DFT results

| crystal | method | remark | distance to the nearest Rh atom (at its lowest site) [Å] | height above the clean surface's outermost atom (at its lowest site) [Å] | Bader charge (at its lowest site) [e] | magnitude of its Hirshfeld spin moment (at its lowest site) [μB] |
|---|---|---|---|---|---|---|
| a single Ta adatom on Rh(110) | DFT-PBEsol | the adatom is metastable, as it's lower once it enters or rearranges the surface | 2.44 | 1.17 | 1.09 | 0.00 |